We ran DFT-r2SCAN on Ta$_3$Hg$_2$C$_2$ (space group R$\bar{3}$m) and found that its density is 15.22 g/cm3, its E$_{hull}$ (compound itself excluded from the hull) is 154 meV per atom, its cohesive energy (E$_{coh}$) is 6.04 eV/atom and its density of states at the Fermi energy is 0.49 per eV per atom.

When the hydrogen interstitial (H$_\text{i}$) in ordered Ga$_{0.125}$Al$_{0.875}$Sb (space group P3m1) is calculated with the study of a defect (r2SCAN, against HSE06's band edges), the E$_f$(defect) at E$_F$ = (E$_V$ + E$_C$)/2 for the most favorable chemical potentials is 1.79 eV.

When IrPtB$_2$ (space group Pmma) is calculated with DFT-r2SCAN, the formation energy from the elements is -0.09 eV/atom.

When Ni$_4$Al$_7$Se$_2$ (space group R$\bar{3}$m) is calculated with DFT-r2SCAN, the modulus of rigidity (G) is 54 GPa and the elastic modulus is 137 GPa.

When a (10$\bar{1}$2)-oriented NpPt$_3$ surface (space group P6$_3$/mmc) is calculated with DFT-PBEsol, the electron work function is 4.16 eV.

We ran DFT-r2SCAN on MgPd$_6$O$_8$ (space group Fm$\bar{3}$m) and found that its cell volume per atom is 14.0 Å3/atom.

When Hf$_3$TiGe$_7$TcF$_{32}$ (space group P1) is calculated with DFT-HSE06, the computed E$_g$ (direct) is 3.24 eV.

When La$_6$Rh$_5$ (space group P$\bar{3}$1m) is calculated with DFT (LDA), the cell volume per atom is 25.1 Å3/atom.

We ran DFT-r2SCAN on BiSbO$_2$S (space group P2$_1$) and found that its cell volume per atom is 22.1 Å3/atom.

When Ag6MgF12 (space group R-3) is calculated with DFT-r2SCAN, the formation energy from the elements is -1.67 eV/atom.

We ran DFT-r2SCAN on the (110) surface of In2Ga13RhO24 (space group P1) and found that its specific surface energy is 0.70 J/m^2.

We ran DFT-HSE06 on Rb3P7 (space group P-3) and found that its computed bandgap is 2.94 eV.

We ran DFT-r2SCAN on Pd$_2$Cu$_{10}$AgAu$_{11}$ (space group P$\bar{4}$m2) and found that its total magnetic moment per atom is 0.00 Bohr magnetons per atom.

When CsSc$_2$S$_3$ (space group P$\bar{3}$m1) is calculated with DFT-PBEsol, the weighted surface energy of the Wulff shape is 0.38 J/m^2, the area fraction of the dominant facet family in the Wulff shape is 80 %, the flatness of the equilibrium crystal shape is 1.25, the elongation of the equilibrium crystal habit is 1, the sphericity of the equilibrium crystal shape is 0.84 and the 5 nm particle formation energy is -1.771 eV/atom.

We ran DFT-r2SCAN on a (10$\bar{1}$)-oriented Ba$_2$Cu$_2$ThS$_5$ surface (space group C2/m) and found that its specific surface energy is 0.40 J/m^2.

When Rb$_2$Mg$_3$Mo$_6$O$_{16}$ (space group P$\bar{3}$m1) is calculated with DFT-HSE06, the computed bandgap is 2.83 eV.